Calculated properties

We ran PBEsol on Ti-site Cr (Cr_Ti) in L12 TiRh3 (1 in every 8 substituted) and found that its N(E) within ~0.4 eV of EF is 0.842 states/eV per atom.

When a neutral Cu vacancy (V_Cu) (5-fold site) in strontium magnesium copper arsenide Sr2MgCu3As4 (space group P-4m2) (simulation box of 40 atoms) is calculated with HSE06, the N(E) within ~0.4 eV of EF is 0.158 states/eV per atom.

We ran r2SCAN+rVV10 on Ti2VPt (space group Ama2) and found that its N(E) within ~0.4 eV of EF is 0.867 states/eV per atom and its enthalpy of mixing ΔH_mix from the Pm-3n end members Ti3Pt and V3Pt is -15.59 meV per atom.

We ran PBEsol on intermetallic AuCuInSn3 (space group P3m1) and found that its N(E) within ~0.4 eV of EF is 0.381 states/eV per atom.

When a neutral Ti vacancy (V_Ti) (8-fold site) in Ti2Ni2Cu2InAl (space group P-4m2) (simulation box of 32 atoms) is calculated with SG4, the N(E) within ~0.4 eV of EF is 0.604 states/eV per atom.

We ran optB88-vdW on YB2C2 (space group I4/mcm) and found that its N(E) within ~0.4 eV of EF is 0.176 states/eV per atom.

We ran rev-vdW-DF2 on Te-site I (I_Te) (site 1 of 3) in hafnium telluride Hf5Te8 (space group C2/m) (1 in every 16 substituted) and found that its N(E) within ~0.4 eV of EF is 0.524 states/eV per atom.

When intermetallic Ti2NbSn (space group Ama2) is calculated with HSE06, the N(E) within ~0.4 eV of EF is 1.004 states/eV per atom.